Calculations on an O atom (neighbours Ga at 1.77 Å (which has 3 O), Ga at 1.83 Å (4 O), Zn at 2.08 Å (5 O); 3.12 Å from the defect) at an O vacancy (charge +2; the missing O was bonded to 1 In, 1 Ga and 1 Zn; nearest metals In at 2.1 Å, Ga at 2.4 Å, Zn at 2.7 Å, Ga at 3.6 Å and Ga at 3.7 Å) in amorphous phase of InGaZnO4 (3 K/ps quench) with r²SCAN with half a core hole (remark: such values missed their lab check; a learned potential made the glass; includes a lasting rearrangement of the glass) yield an O K-edge XANES onset shift (same atom, with defect minus without) of -1.27 eV and an O K-edge absorption centroid shift relative to the same atom without the defect of -0.29 eV.